HISS+SOC run on AuPdScZn (110) (F-43m), film 6.8 angstroms in thickness (remark: doubtful: it includes the strain energy of another functional's geometry) finished: surface energy σ = 1.23 J/m2